DFT results

At the r2SCAN+rVV10 level, SiTe [Cmc21, no. 36] (at 300 K) shows a median phonon group velocity (heat-carrying modes, minimum-κ direction) of 1.2 km/s and a median τ of heat-carrying phonons along the direction of lowest κ of 47 ps. At the r2SCAN+rVV10 level, MnPS4 [C2/m, no. 12] (at 600 K) shows a median phonon group velocity (heat-carrying modes, minimum-κ direction) of 1.7 km/s and a median τ of heat-carrying phonons along the direction of lowest κ of 31 ps. At the r2SCAN meta-GGA level, ZrVP [Pnma] shows a plasma frequency along the a axis of 2.9 eV, a ħω_p,b of 2.5 eV and a plasma frequency ω_p along c of 2.8 eV. According to r2SCAN meta-GGA, Ga2GeO4 [Ama2] (at 300 K) has an a-axis phonon thermal conductivity κ_ph of 3.5 W/m·K, a LTC along the b-axis of 3.8 W/m·K and a lattice thermal conductivity along the c axis of 6.4 W/m·K. According to r2SCAN+rVV10, PaKAs2 [R-3m, no. 166] (at 600 K) has a 3rd-order/2nd-order force ratio in percent for thermal displacements with classical statistics of 28, a Γ_4ph as a percentage of Γ_total for heat-carrying phonons of 14 and a percentage of lattice thermal conductivity from wave-like tunnelling of 2. According to r2SCAN and r2SCAN+rVV10, USb2O6 [C2/m] has a max. polar LO freq. of 901 cm^-1. At the r2SCAN meta-GGA level, ferroelectric orthorhombic ZrO2 shows a thermal expansion coefficient along the a axis at room temperature of 9.4 10⁻⁶/K, a linear thermal expansion coefficient α_b at room temperature of 6.3 10⁻⁶/K and a c-axis CTE at room temperature of 7.0 10⁻⁶/K. Measurements on ZrO2 (phase not stated) find a linear thermal expansion coefficient of 8 10⁻⁶/K. Measurements on ZrO2 (tetragonal, P42/nmc) find a linear thermal expansion coefficient of 11.4 10⁻⁶/K (along c, yttria-stabilised). According to r2SCAN meta-GGA, MgSO4 [Cmcm, no. 63] has a maximum phonon frequency of 1301 cm^-1, a highest LO phonon frequency at Γ of 1301 cm^-1, a DOS-weighted average phonon frequency ω_av of 526 cm^-1, a Debye characteristic temperature from the first moment of the phonon spectrum of 1009 K, a largest phonon band gap of 284 cm^-1 and a zero-point vibrational energy of 97.8 meV atom⁻¹. According to HSE06 + spin-orbit coupling, electrons in Y2Cu2O2TeSe [P4mm] has a peak relaxation-time-normalized power factor at room temperature with S at least 100 μV K⁻¹ in absolute value of 2.4 ×10¹⁰ W/(m K² s) and a peak relaxation-time-normalized power factor at 600 K with S at least 100 μV K⁻¹ in absolute value of 24 ×10¹⁰ W/(m K² s). According to r2SCAN meta-GGA, Er5Si3 [P63/mcm] has a ρ (I ∥ a) at room temperature of 110 micro-ohm cm and an electrical resistivity along the c axis at room temperature of 120 micro-ohm cm. According to r2SCAN+rVV10, TaBa3As3O [Pnma, no. 62] (at 300 K) has a median mean free path of heat-carrying phonons of 23 nm, a v_median of heat-carrying phonons of 1.7 km/s and a median phonon scattering time for heat-carrying modes of 12 ps. At the r2SCAN meta-GGA level, BeZnSe2 [Pna21, no. 33] shows a vibrational Helmholtz free energy at 50 K of 43 meV atom⁻¹, a vibrational Helmholtz free energy at 100 K of 40 meV atom⁻¹, a vibrational Helmholtz free energy at 200 K of 25 meV atom⁻¹, a vibrational Helmholtz free energy at 298 K of -1 meV atom⁻¹, a vibrational Helmholtz free energy at 600 K of -118 meV atom⁻¹ and a vibrational Helmholtz free energy at 1000 K of -332 meV atom⁻¹. At the r2SCAN meta-GGA level, scheelite-type VEuO4 (at 600 K) shows an a-axis phonon thermal conductivity κ_ph of 3.5 W/m·K, a LTC along the b-axis of 3.5 W/m·K and a lattice thermal conductivity along the c axis of 2.9 W/m·K. At the HSE06 + spin-orbit coupling level, Ge3Se2S [C2/m] shows a S_undoped(300 K) of 178 uV/K, a S_undoped(600 K) of 108 uV/K and a S_undoped(900 K) of 77 uV/K. At the r2SCAN meta-GGA level, TaAs [I41md, no. 109] shows a 1D u_rms(Ta) at 0 K of 0.027 Å and a 1D u_rms(As) at 0 K of 0.034 Å. According to r2SCAN + spin-orbit coupling, PdGeSeS2 [C2/m, no. 12] (remark: The undoped crystal's own electrons and holes change the coefficient by 10 μV/K or more up to 10¹⁸ per cm³ at 900 K, and the second set's often at heavier doping and lower temperature too. Those values hang on the gap, and on giving electrons and holes the same relaxation time. r2SCAN usually makes a gap too narrow. HSE06 gives these bands a gap of 2.03 eV) has a relaxation-time-normalized electrical conductivity of the undoped crystal at 600 K of 3.6e-05 ×10¹⁸ per Ω m s and a relaxation-time-normalized electrical conductivity of the undoped crystal at 900 K of 0.0040 ×10¹⁸ per Ω m s. At the r2SCAN meta-GGA level, Heusler GaMnRu2 [Fm-3m, no. 225] shows a mean Ru on-site force constant of 206 N/m, a mean Mn on-site force constant of 187 N/m and a mean Ga on-site force constant of 176 N/m. At the r2SCAN meta-GGA level, CoYC2 [Amm2, no. 38] shows a computed E_gap of 0.0 eV. According to HSE06 + spin-orbit coupling, holes in ordered Ba1.5Sr0.5CaWO6 [P1, no. 1] has a thermopower at 600 K for a doping level of 1e+18 cm⁻³ of 816 uV/K, a thermopower at 600 K for a doping level of 1e+19 cm⁻³ of 617 uV/K, a thermopower at 600 K for a doping level of 1e+20 cm⁻³ of 419 uV/K and a thermopower at 600 K for a doping level of 1e+21 cm⁻³ of 221 uV/K. According to r2SCAN + spin-orbit coupling, electrons in Ca4Se3S [P4/mmm] has a max. power factor/τ (T = 300 K) of 11 ×10¹⁰ W/(m K² s), a max. power factor/τ (T = 600 K) of 29 ×10¹⁰ W/(m K² s) and a max. power factor/τ (T = 900 K) of 53 ×10¹⁰ W/(m K² s). According to r2SCAN meta-GGA, Ga3LaSrO7 [Cmm2, no. 35] has a formation energy from the elements of -2.7 eV atom⁻¹. At the r2SCAN meta-GGA level, GaNiPr [Pnma, no. 62] shows an electron-phonon coupling parameter λ_ep of 0.56, a Σλ_ν/λ for the three lowest phonon branches (ν = 1–3) of 22 %, a SC transition temperature with 4f magnetism ignored of 1.4 K, a T_c (anisotropic gap, no 4f moments) of 1.4 K, a McMillan estimate of T_c with the 4f electrons treated as non-magnetic of 1.6 K and an Allen–Dynes T_c neglecting 4f magnetic moments of 1.6 K. At the PBEsol+U level, Y2Ru2O7 [Fd-3m] (remark: without LO-TO splitting) shows a highest Γ-point phonon frequency of 714 cm^-1. According to r2SCAN meta-GGA, Ca2Cu2Ga [Immm] has a Ga rms displacement from equilibrium along a, ⟨u_a²⟩^(1/2), at 298 K of 0.091 Å, an rms displacement of Ga along the b axis at 298 K of 0.093 Å and a √⟨u_c²⟩ of Ga at 298 K of 0.128 Å.